Relaxed structures from a DFT study of SiH3SiHSiH3 adsorbed on Si-terminated Mo3Si(110) precovered with 8.9 Cl per nm²

They can include metastable forms and reference structures, such as a clean host or a free molecule. Learned potentials proposed many of the starting structures, and made any amorphous part.

A slab (Cl12H7Mo48Si27), relaxed in rev-vdW-DF2 with the first 32 atoms held:
94
Lattice="11.9807 0 0 -3.9936 11.2955 0 0 0 25" pbc="T T F"
Si 5.99 0 6
Si 9.984 1.412 6
Si 1.997 2.824 6
Si 5.99 4.236 6
Si -1.997 5.648 6
Si 1.997 7.06 6
Si 5.99 8.472 6
Si -1.997 9.884 6
Mo 0.499 0.706 6.865
Mo 3.494 0.706 6.865
Mo -0.499 3.53 6.865
Mo 8.486 3.53 6.865
Mo 4.493 6.354 6.865
Mo 7.488 6.354 6.865
Mo 0.499 9.178 6.865
Mo 3.494 9.178 6.865
Mo 7.987 0.706 7.729
Mo 5.99 2.118 7.729
Mo 3.994 3.53 7.729
Mo 1.997 4.942 7.729
Mo 0 6.354 7.729
Mo -1.997 7.766 7.729
Mo 7.987 9.178 7.729
Mo 5.99 10.589 7.729
Mo 1.498 2.118 8.594
Mo 10.483 2.118 8.594
Mo 6.489 4.942 8.594
Mo 9.485 4.942 8.594
Mo 2.496 7.766 8.594
Mo 5.491 7.766 8.594
Mo -1.498 10.589 8.594
Mo 1.498 10.589 8.594
Si 11.963 0.014 9.441
Si 4.002 1.437 9.427
Si 0.031 4.229 9.43
Si 3.98 5.622 9.42
Si 7.994 7.076 9.389
Si -0.018 8.461 9.411
Si 4.008 9.907 9.432
Si 7.991 2.803 9.467
Mo 1.462 6.298 10.32
Mo -1.454 6.409 10.302
Mo -2.572 9.11 10.319
Mo 6.531 9.27 10.31
Mo 6.531 0.769 10.378
Mo 5.459 3.48 10.405
Mo 9.419 0.638 10.475
Mo 2.571 3.577 10.453
Mo 0.003 10.588 11.048
Mo 1.989 0.687 11.087
Mo -0.008 2.111 11.079
Mo 9.989 3.584 11.102
Mo 8.018 4.974 11.1
Mo 5.999 6.389 11.055
Mo 3.97 7.763 11.133
Mo 1.993 9.149 11.101
Mo 0.343 4.877 12.032
Mo -0.415 7.861 11.999
Mo 4.476 1.925 12.101
Mo 3.686 5.154 12.132
Mo 8.382 7.608 12.075
Mo 7.423 2.3 12.16
Mo 4.322 10.368 12.199
Mo 7.663 10.575 12.248
Si 5.985 8.473 12.635
Si 10.154 1.466 12.742
Si -1.928 9.901 12.658
Si 1.766 2.833 12.755
Si 6.167 4.605 12.846
Si -1.973 5.706 12.844
Si 1.926 7.094 12.818
Si 1.847 11.045 12.808
H 8.498 7.601 13.958
Cl 5.851 2.491 14.068
Cl 2.839 1.667 14.235
Cl 8.937 2.466 14.24
Cl -0.916 8.811 14.314
Si 7.681 8.953 14.346
Cl 11.436 0.661 14.431
Cl 0.651 3.98 14.367
Cl 3.677 4.893 14.453
Cl 4.454 10.518 14.531
Cl 6.819 5.279 14.734
Cl 1.992 7.517 14.872
Cl 1.39 10.896 14.859
Cl -1.969 5.606 14.97
H 4.723 7.488 15.259
Si 5.899 8.182 15.84
H -2.12 10.723 16.069
Si -3.101 9.632 16.323
H 6.739 7.233 16.643
H 5.524 9.29 16.758
H -2.451 8.418 16.892
H 7.826 10.124 17.256

A slab (Cl12H7Mo48Si27), relaxed in rev-vdW-DF2 with the first 32 atoms held:
94
Lattice="11.9807 0 0 -3.9936 11.2955 0 0 0 25" pbc="T T F"
Si 5.99 0 6
Si 9.984 1.412 6
Si 1.997 2.824 6
Si 5.99 4.236 6
Si -1.997 5.648 6
Si 1.997 7.06 6
Si 5.99 8.472 6
Si -1.997 9.884 6
Mo 0.499 0.706 6.865
Mo 3.494 0.706 6.865
Mo -0.499 3.53 6.865
Mo 8.486 3.53 6.865
Mo 4.493 6.354 6.865
Mo 7.488 6.354 6.865
Mo 0.499 9.178 6.865
Mo 3.494 9.178 6.865
Mo 7.987 0.706 7.729
Mo 5.99 2.118 7.729
Mo 3.994 3.53 7.729
Mo 1.997 4.942 7.729
Mo 0 6.354 7.729
Mo -1.997 7.766 7.729
Mo 7.987 9.178 7.729
Mo 5.99 10.589 7.729
Mo 1.498 2.118 8.594
Mo 10.483 2.118 8.594
Mo 6.489 4.942 8.594
Mo 9.485 4.942 8.594
Mo 2.496 7.766 8.594
Mo 5.491 7.766 8.594
Mo -1.498 10.589 8.594
Mo 1.498 10.589 8.594
Si 11.947 0.018 9.428
Si 4.005 1.409 9.404
Si 0.007 4.265 9.418
Si 3.981 5.644 9.407
Si 8.03 7.069 9.426
Si -0.007 8.438 9.413
Si 4.014 9.914 9.416
Si 7.99 2.812 9.465
Mo 5.465 3.441 10.347
Mo 2.539 3.593 10.314
Mo -2.523 9.133 10.318
Mo 6.541 9.252 10.335
Mo 6.547 0.76 10.394
Mo 1.449 6.283 10.403
Mo -1.449 6.424 10.397
Mo 9.395 0.67 10.465
Mo 6.014 6.396 11.021
Mo 2.011 0.713 11.084
Mo 0.046 2.168 11.08
Mo 9.998 3.573 11.118
Mo 4.023 7.794 11.083
Mo 1.992 9.156 11.084
Mo -0.025 10.565 11.084
Mo 7.98 4.952 11.152
Mo 4.445 1.92 12.028
Mo 3.583 5.12 11.967
Mo 7.659 10.726 11.995
Mo 8.434 7.704 12.086
Mo -0.382 7.979 12.137
Mo 7.452 2.291 12.195
Mo 0.385 4.704 12.155
Mo 4.328 10.343 12.16
Si 10.107 1.522 12.73
Si 2.05 2.766 12.741
Si 5.949 4.455 12.666
Si 6.004 8.423 12.743
Si 9.883 5.608 12.806
Si 2.146 7.178 12.788
Si -2.012 9.947 12.828
Si 1.863 11.036 12.795
H 8.569 7.722 14.027
Cl 5.779 2.443 14.083
Cl 11.406 0.583 14.23
Cl 8.822 2.271 14.34
Cl 4.539 5.174 14.269
Cl -0.404 7.801 14.437
Cl 0.581 4.769 14.464
Cl 4.513 10.36 14.502
Cl 2.486 2.322 14.749
Si 7.142 7.907 14.73
Cl 2.628 7.503 14.792
Cl 1.373 10.8 14.807
Cl 9.562 5.339 14.869
Cl -1.933 10.39 14.887
H 6.883 4.654 15.672
Si 6.801 6.047 16.181
Si 7.474 9.288 16.632
H 7.403 10.766 16.577
H 5.47 6.275 16.821
H 7.856 6.24 17.223
H 8.758 8.839 17.242
H 6.351 8.794 17.492

A slab (Cl12H7Mo48Si27), relaxed in rev-vdW-DF2 with the first 32 atoms held:
94
Lattice="11.9807 0 0 -3.9936 11.2955 0 0 0 25" pbc="T T F"
Si 5.99 0 6
Si 9.984 1.412 6
Si 1.997 2.824 6
Si 5.99 4.236 6
Si -1.997 5.648 6
Si 1.997 7.06 6
Si 5.99 8.472 6
Si -1.997 9.884 6
Mo 0.499 0.706 6.865
Mo 3.494 0.706 6.865
Mo -0.499 3.53 6.865
Mo 8.486 3.53 6.865
Mo 4.493 6.354 6.865
Mo 7.488 6.354 6.865
Mo 0.499 9.178 6.865
Mo 3.494 9.178 6.865
Mo 7.987 0.706 7.729
Mo 5.99 2.118 7.729
Mo 3.994 3.53 7.729
Mo 1.997 4.942 7.729
Mo 0 6.354 7.729
Mo -1.997 7.766 7.729
Mo 7.987 9.178 7.729
Mo 5.99 10.589 7.729
Mo 1.498 2.118 8.594
Mo 10.483 2.118 8.594
Mo 6.489 4.942 8.594
Mo 9.485 4.942 8.594
Mo 2.496 7.766 8.594
Mo 5.491 7.766 8.594
Mo -1.498 10.589 8.594
Mo 1.498 10.589 8.594
Si 11.933 0.005 9.431
Si 3.999 1.432 9.408
Si 7.971 2.805 9.45
Si 0.016 4.239 9.406
Si 3.983 5.651 9.439
Si 8.006 7.079 9.427
Si 0.013 8.441 9.388
Si 4.019 9.91 9.415
Mo -1.426 6.431 10.334
Mo -2.536 9.128 10.309
Mo 6.526 0.78 10.377
Mo 5.446 3.494 10.403
Mo 2.561 3.612 10.395
Mo 1.465 6.23 10.375
Mo 6.531 9.23 10.375
Mo 9.389 0.67 10.455
Mo 2.009 9.174 11.042
Mo 2.002 0.683 11.083
Mo 0.031 2.147 11.085
Mo 9.971 3.539 11.077
Mo 7.979 4.96 11.069
Mo 6.001 6.405 11.111
Mo -0.023 10.569 11.062
Mo 4.036 7.798 11.159
Mo 4.429 1.92 12.021
Mo 8.463 7.707 12.045
Mo -0.372 7.992 11.988
Mo 7.681 10.714 12.026
Mo 4.301 10.388 12.147
Mo 7.408 2.303 12.167
Mo 0.303 4.634 12.161
Mo 3.645 5.149 12.187
Si 9.95 5.595 12.614
Si 2.027 7.124 12.632
Si 10.125 1.476 12.73
Si 1.989 2.684 12.756
Si -1.994 9.854 12.838
Si 1.852 11.04 12.772
Si 6.17 4.585 12.867
Si 6.104 8.504 12.885
Cl 5.708 2.397 14.046
Cl 11.366 0.486 14.291
Cl 8.941 2.508 14.262
Cl 0.722 7.625 14.289
Cl 9.415 6.633 14.39
Cl 0.106 4.492 14.502
Cl 3.465 5.09 14.505
Cl 4.355 10.605 14.478
Cl 2.304 2.094 14.735
Cl 6.664 5.109 14.838
Cl 1.274 10.796 14.768
Cl -1.88 9.962 14.937
H 3.123 7.799 15.393
Si 6.268 8.502 15.358
H 7.33 7.493 15.644
Si 4.239 7.852 16.37
H -3.777 10.726 16.917
Si 6.83 10.152 16.953
H 5.826 11.251 17.044
H 4.371 6.553 17.095
H 3.915 8.925 17.363
H 6.722 9.312 18.193

A slab (Cl12Mo48Si24), relaxed in rev-vdW-DF2 with the first 32 atoms held:
84
Lattice="11.9807 0 0 -3.9936 11.2955 0 0 0 25" pbc="T T F"
Si 5.99 0 6
Si 9.984 1.412 6
Si 1.997 2.824 6
Si 5.99 4.236 6
Si -1.997 5.648 6
Si 1.997 7.06 6
Si 5.99 8.472 6
Si -1.997 9.884 6
Mo 0.499 0.706 6.865
Mo 3.494 0.706 6.865
Mo -0.499 3.53 6.865
Mo 8.486 3.53 6.865
Mo 4.493 6.354 6.865
Mo 7.488 6.354 6.865
Mo 0.499 9.178 6.865
Mo 3.494 9.178 6.865
Mo 7.987 0.706 7.729
Mo 5.99 2.118 7.729
Mo 3.994 3.53 7.729
Mo 1.997 4.942 7.729
Mo 0 6.354 7.729
Mo -1.997 7.766 7.729
Mo 7.987 9.178 7.729
Mo 5.99 10.589 7.729
Mo 1.498 2.118 8.594
Mo 10.483 2.118 8.594
Mo 6.489 4.942 8.594
Mo 9.485 4.942 8.594
Mo 2.496 7.766 8.594
Mo 5.491 7.766 8.594
Mo -1.498 10.589 8.594
Mo 1.498 10.589 8.594
Si 11.965 0.007 9.416
Si 0.031 4.211 9.407
Si 3.974 5.615 9.419
Si 7.995 7.074 9.431
Si -0.003 8.46 9.431
Si 4.006 9.891 9.406
Si 3.993 1.43 9.46
Si 7.971 2.815 9.469
Mo 1.45 6.253 10.32
Mo -1.449 6.411 10.303
Mo -2.542 9.129 10.331
Mo 6.55 9.281 10.321
Mo 9.393 0.65 10.357
Mo 6.521 0.784 10.363
Mo 5.463 3.487 10.429
Mo 2.58 3.576 10.464
Mo 1.986 0.646 11.116
Mo -0.008 2.092 11.087
Mo 9.969 3.557 11.092
Mo 7.994 4.961 11.129
Mo 5.986 6.385 11.073
Mo 3.984 7.757 11.074
Mo 1.994 9.182 11.067
Mo -0.009 10.582 11.132
Mo 0.292 4.768 12.006
Mo -0.464 7.854 12.017
Mo 4.322 10.396 12.024
Mo 4.519 1.939 12.146
Mo 8.439 7.724 12.054
Mo 7.445 2.236 12.195
Mo 3.676 5.189 12.172
Mo 7.669 10.781 12.157
Si 10.053 1.435 12.632
Si 2 7.099 12.626
Si 6.051 8.47 12.655
Si 1.807 2.802 12.755
Si -1.995 5.685 12.79
Si 1.981 11.103 12.833
Si -1.965 9.792 12.88
Si 6.195 4.705 12.965
Cl 5.903 2.701 14.111
Cl 2.91 1.782 14.291
Cl 0.548 3.916 14.342
Cl 4.862 9.264 14.327
Cl 9.039 2.041 14.405
Cl 0.907 7.539 14.401
Cl 3.506 5.135 14.512
Cl 7.528 11.157 14.509
Cl 6.66 5.635 14.803
Cl 9.846 5.711 14.885
Cl -1.566 9.843 14.944
Cl 1.809 10.884 14.926
